Calculated properties

Formula, Case, Method, Remark, Calculated mean E − E_VBM of the lowest majority-spin Mn d level in the gap [eV], Calculated bottom of the lowest majority-spin Mn d level in the gap (above the valence band edge) [eV], Calculated top of the lowest majority-spin Mn d-derived in-gap level above the valence band maximum [eV], Lowest majority-spin Mn-d gap level occupancy [%], Share on Mn of the lowest majority-spin Mn d level in the gap [%]
beta-Ga2O3 (C2/m) containing 1.6×10²¹ manganese atoms per cubic centimeter in place of 4.17% of its gallium atoms, "neutral dopants periodically arranged on C_s sites with 6-fold oxygen coordination, undoped lattice constants from r2SCAN, SOC omitted", TASK on r²SCAN geometries, "not checked against measurements; another form is close in energy, and other methods may prefer it", 1.72, 1.65, 1.78, 100, 57